Task: estimate the ωB97M-V//PBE0-D3(BJ) result for the gas-phase reaction Cu(EtCp) → Cu + EtCp (remark: not checked against measurements).
Answer: bond dissociation enthalpy at 298 K 221.4 kJ/mol, Gibbs energy of reaction at 298 K and 1 bar 183 kJ/mol, Gibbs energy of reaction at 500 K and 1 bar 156 kJ/mol and Gibbs energy of reaction at 700 K and 1 bar 129 kJ/mol

Q: What does ωB97M-V//PBE0-D3(BJ) in PySCF give for the gas-phase reaction InMe2(acac) → InMe(acac) + Me (acac: acetylacetonato) (remark: not checked against measurements)?
A: The bond dissociation enthalpy at 298 K is 280.1 kJ/mol.

Q: What does r2SCAN-D4//PBE0-D3(BJ) give for the gas-phase reaction BMe2(OPh) → BMe2 + OPh (remark: not checked against measurements)?
A: The bond dissociation enthalpy at 298 K is 460.1 kJ/mol.

Task: estimate the ωB97M-V//PBE0-D3(BJ) result for the gas-phase reaction GeCl3(OPh) → GeCl3 + OPh (remark: not checked against measurements).
Answer: bond dissociation enthalpy at 298 K 276.6 kJ/mol, Gibbs energy of reaction at 298 K and 1 bar 221 kJ/mol, Gibbs energy of reaction at 500 K and 1 bar 180 kJ/mol and Gibbs energy of reaction at 700 K and 1 bar 140 kJ/mol

Task: estimate the r2SCAN-D4//PBE0-D3(BJ) result for the gas-phase reaction AuMe3(N2) → AuMe3 + N2 (remark: this method missed its lab check).
Answer: bond dissociation enthalpy at 298 K 37.8 kJ/mol

Task: estimate the r2SCAN-D4//PBE0-D3(BJ) result for the gas-phase reaction Ge(iPr)4 → Ge(iPr)3 + iPr.
Answer: bond dissociation enthalpy at 298 K 263.4 kJ/mol

Task: estimate the ωB97M(2)//PBE0-D3(BJ) result for the gas-phase reaction SbMe2 → SbMe + Me.
Answer: bond dissociation enthalpy at 298 K 228.0 kJ/mol

Task: estimate the r2SCAN-D4//PBE0-D3(BJ) result for the gas-phase reaction FeCpCl(CO)2 → FeCpCl(CO) + CO (remark: this method missed its lab check; a ground state's spin is unsure).
Answer: bond dissociation enthalpy at 298 K 145.3 kJ/mol

Task: estimate the CCSD(T)//PBE0-D3(BJ) result for the gas-phase reaction P(NCO)3 → P(NCO)2 + NCO (remark: not checked against measurements).
Answer: bond dissociation enthalpy at 298 K 353.4 kJ/mol

Task: estimate the ωB97M-V//PBE0-D3(BJ) result for the gas-phase reaction Ga(iPr-fmd) → Ga + iPr-fmd (iPr-fmd: N,N'-diisopropylformamidinato) (remark: not checked against measurements).
Answer: bond dissociation enthalpy at 298 K 349.0 kJ/mol, Gibbs energy of reaction at 298 K and 1 bar 309 kJ/mol, Gibbs energy of reaction at 500 K and 1 bar 280 kJ/mol and Gibbs energy of reaction at 700 K and 1 bar 249 kJ/mol

Task: estimate the CCSD(T)//PBE0-D3(BJ) result for the gas-phase reaction WF5(SH) → WF5 + SH (remark: not checked against measurements).
Answer: bond dissociation enthalpy at 298 K 229.4 kJ/mol

Task: estimate the r2SCAN-D4//PBE0-D3(BJ) result for the gas-phase reaction W(CO)5(PF3) → W(CO)4(PF3) + CO (remark: this method missed its lab check).
Answer: bond dissociation enthalpy at 298 K 204.4 kJ/mol

Task: estimate the PBE0-D3(BJ) result for the gas-phase reaction AsH2(OiPr) → AsH2 + OiPr (remark: not checked against measurements).
Answer: bond dissociation enthalpy at 298 K 267.1 kJ/mol and reaction entropy at 298 K and 1 bar 166 J/(mol K)

Task: estimate the ωB97M-V//PBE0-D3(BJ) result for the gas-phase reaction Te(NHMe)2 → Te(NHMe) + NHMe (remark: not checked against measurements).
Answer: bond dissociation enthalpy at 298 K 200.1 kJ/mol, Gibbs energy of reaction at 298 K and 1 bar 146 kJ/mol, Gibbs energy of reaction at 500 K and 1 bar 109 kJ/mol and Gibbs energy of reaction at 700 K and 1 bar 72 kJ/mol

Q: What does PBE0-D3(BJ) give for the gas-phase reaction IrCp(C2H4)2 → Ir(C2H4)2 + Cp (remark: not checked against measurements)?
A: The bond dissociation enthalpy at 298 K is 353.3 kJ/mol and the reaction entropy at 298 K and 1 bar is 203 J/(mol K).

Task: estimate the PBE0-D3(BJ) result for the gas-phase reaction Cu(nacnac)(NCMe) → Cu(nacnac) + MeCN (NCMe: acetonitrile, nacnac: N,N'-dimethyl-2,4-pentanediiminato) (remark: this method missed its lab check).
Answer: bond dissociation enthalpy at 298 K 86.1 kJ/mol and reaction entropy at 298 K and 1 bar 128 J/(mol K)

Q: What does CCSD(T)//PBE0-D3(BJ) give for the gas-phase reaction MgCp(SiMe3) → MgCp + SiMe3 (remark: not checked against measurements)?
A: The bond dissociation enthalpy at 298 K is 243.5 kJ/mol.

Q: What does ωB97M(2)//PBE0-D3(BJ) give for the gas-phase reaction SnH3(SiH3) → SnH3 + SiH3?
A: The bond dissociation enthalpy at 298 K is 281.5 kJ/mol.

Q: What does CCSD(T)//PBE0-D3(BJ) give for the gas-phase reaction SnH3(CF3) → SnH3 + CF3?
A: The bond dissociation enthalpy at 298 K is 278.2 kJ/mol.

Q: What does ωB97M(2)//PBE0-D3(BJ) give for the gas-phase reaction BiCl2(NEtMe) → BiCl2 + NEtMe (remark: not checked against measurements)?
A: The bond dissociation enthalpy at 298 K is 196.8 kJ/mol.

Task: estimate the CCSD(T)//PBE0-D3(BJ) result for the gas-phase reaction B(SH)3 → B(SH)2 + SH (remark: not checked against measurements).
Answer: bond dissociation enthalpy at 298 K 416.6 kJ/mol

Task: estimate the CCSD(T)//PBE0-D3(BJ) result for the gas-phase reaction Cu(acac)(N2) → Cu(acac) + N2 (acac: acetylacetonato).
Answer: bond dissociation enthalpy at 298 K 73.8 kJ/mol

Q: What does ωB97M-V//PBE0-D3(BJ) give for the gas-phase reaction TeMe(iBu) → TeMe + iBu (remark: spin-orbit coupling is treated only roughly)?
A: The bond dissociation enthalpy at 298 K is 212.2 kJ/mol, the Gibbs energy of reaction at 298 K and 1 bar is 160 kJ/mol, the Gibbs energy of reaction at 500 K and 1 bar is 122 kJ/mol and the Gibbs energy of reaction at 700 K and 1 bar is 85 kJ/mol.

Q: What does ωB97M(2)//PBE0-D3(BJ) give for the gas-phase reaction Zr(NMe2)4 → Zr(NMe2)3 + NMe2 (remark: not checked against measurements)?
A: The bond dissociation enthalpy at 298 K is 370.3 kJ/mol.